Simulation summary

formula & space group & case & theory & remark & result \\
\hline
Zn$_4$Cu$_5$Ag & #123 & - & GAM & doubtful: it includes the strain energy of another functional's geometry & formation energy -0.03 eV per atom \\
Sr$_2$Cs$_2$STe$_2$ & #12 & - & r²SCAN & - & bulk modulus 13 GPa \\
KAuSe2 & P4/mbm & neutral Au vacancy, 32-atom cell & HSE06 & - & theoretical widest gap near the Fermi level 0.957 eV; theoretical gap between filled and empty levels 0.000 eV \\
(100)-oriented ordered In$_{0.8}$Al$_{0.2}$N surface & #119 & 6.9 Å thick layer & r²SCAN & doubtful: the cells may differ in a second way, such as a distortion that only some of them made, so their differences needn't come from the stated change & electron affinity 4.55 eV \\
(001)-oriented AuKS$_3$ surface & #15 & 13.8 Å thick layer & HSE06 & - & theoretical band gap 2.87 eV \\
(100)-oriented CoRhSrSi$_2$ surface & #119 & 4.0 Å thick layer & GGA-PBEsol & - & work function 3.78 eV \\
(110)-oriented Ca$_2$SrBa$_3$ surface & #123 & 9.9 Å thick layer & PET-OMat-S (machine-learned potential) & - & surface energy 0.24 J/m² \\
Pt$_2$Hf$_2$S$_3$Se$_5$ & - & Te$_{S}$ (site 1 of 3) in a sheet, 1-in-9 replacement & r²SCAN & - & electron affinity 5.01 eV \\
Au$_5$Ba$_4$Ge$_3$ & #8 & - & TM & - & density of states within about 0.4 eV of the Fermi level 0.400 states/eV per atom \\
AlCuRu & #216 & Rh$_{Ru}$, 1-in-8 replacement & r²SCAN & - & largest spin moment on one atom 0.129 μB \\
(010)-oriented Pd$_2$B surface & #58 & 12.7 Å thick layer & r2SCAN+SOC & - & theoretical band gap 0.00 eV \\
Al$_3$Au$_2$Y$_3$ & #157 & Ni$_{Au}$, 1-in-6 replacement & OFR2 & - & density of states within about 0.4 eV of the Fermi level 0.633 states/eV per atom \\
Mg3Bi2 & - & (0001) film, about 14 Å thick, with As for the outermost Bi & HSE12s & - & electron affinity 5.10 eV \\
(001)-oriented SnIrSe surface & #14 & 8.9 Å thick layer & r²SCAN & - & mean distance to the nearest neighbour 2.479 Å; distance between the film's outermost nuclei 6.992 Å; shortest distance between two atoms 2.375 Å \\
CdBeGe$_2$P$_4$ & #82 & Ag$_{Cd}$, 1-in-5 replacement & GGA-PBEsol & - & substitution energy 0.94 eV \\
Sb$_3$Se$_4$ & #166 & neutral V$_{Sb}$ (site 1 of 2), 49-atom host supercell & r2SCAN+D4 & - & density of states within about 0.4 eV of the Fermi level 0.299 states/eV per atom \\
(010)-oriented ZnMg$_3$Ca surface & #11 & 8.5 Å thick layer & LDA & doubtful: it includes the strain energy of another functional's geometry & surface energy 0.81 J/m² \\
AlB2-type MgB2 & P6/mmm & S substituting for B, 1 in 48 & GGA-PBEsol & - & density of states within about 0.4 eV of the Fermi level 0.211 states/eV per atom \\
InAlSc$_4$N$_6$ & #65 & - & mTASK & - & theoretical band gap 1.32 eV \\
(11$\bar{2}$0)-oriented CuNiSr$_2$ surface & #160 & 8.3 Å thick layer & r²SCAN & - & mean distance to the nearest neighbour 2.662 Å; distance between the film's outermost nuclei 6.274 Å; shortest distance between two atoms 2.290 Å \\
lapieite (NiCuSbS$_3$) & - & (010) surface plane, 11.1 Å thick layer & r²SCAN & - & electron affinity 5.03 eV \\
full-Heusler FeCo$_2$Si & - & Zn$_{Fe}$, 1-in-8 replacement & PBEsol+DMFT & - & largest lasting moment of a d shell in the paramagnet 2.491 μB; largest instantaneous moment of a d shell 2.703 μB \\
AlInAsSb & #6 & - & HSE06 & - & theoretical widest gap near the Fermi level 0.923 eV; theoretical gap between filled and empty levels 0.923 eV \\
ScYSb$_2$ & #164 & neutral Sb$_{i}$, relative to the pure elements, supercell of 36 atoms & LDA & doubtful: it includes the strain energy of another functional's geometry & formation energy 1.55 eV \\